Calculated properties

MgNa₂I₄ [I4/mmm, #139] | DFT (PBEsol) (remark: doubtful: two programs disagree under PBEsol) | hole conductivity effective mass (directional harmonic mean): 0.949 m_0
GaLuZnSe₂STe [P1, #1] | PBEsol+U | hole conductivity effective mass (directional harmonic mean): 0.407 m_0
Au₂KCs₃AsP [Pm, #6] | r2SCAN+D4 | hole conductivity effective mass (directional harmonic mean): 1.342 m_0
AgSr₂O₂Cl [R3̄m, #166] | DFT (PBEsol) (remark: doubtful) | hole conductivity effective mass (directional harmonic mean): 5.097 m_0
Y4GaAs5 [Imm2] | optB88-vdW (remark: doubtful) | hole conductivity effective mass (directional harmonic mean): 0.924 m_0
Cs₃BS₃ [P6₃/m, #176] | r2SCAN meta-GGA | hole conductivity effective mass (directional harmonic mean): 2.868 m_0 | maximum zone-centre phonon frequency ω_max of the modelled cell: 799.4 cm⁻¹
WSc₅YO₁₂ [P1, #1] | DFT (PBEsol) (remark: doubtful) | hole conductivity effective mass (directional harmonic mean): 1.249 m_0
In₄S₄TeSe [Imm2, #44] | DFT (PBEsol) (remark: doubtful) | hole conductivity effective mass (directional harmonic mean): 2.954 m_0